At the DFT (LDA) level, Sb2GaP2As (space group I4mm) shows an average DOS within approximately ±0.2 eV of the Fermi level of 0.289 states/eV per atom. At the DFT-PBEsol level, NbAlMo6 (space group P4/mmm) shows an average DOS within approximately ±0.2 eV of the Fermi level of 0.851 states/eV per atom. According to rVV10, UPb (space group Pm-3m) has an average DOS within approximately ±0.2 eV of the Fermi level of 2.155 states/eV per atom, a ⟨v_F⟩ of 1.681 10⁵ m/s, a degree of spin polarisation around E_F of 67.67 % and a highest spin moment of any atom of 2.794 μ_B. At the DFT (LDA) level, CoAl3 (space group P6_3/mmc) (ε_[0001] = +0.75%, uniaxial) shows an average DOS within approximately ±0.2 eV of the Fermi level of 0.202 states/eV per atom, an E_strain of 0.706 meV/atom and a σ (uniaxial, tension positive) of 2.214 GPa.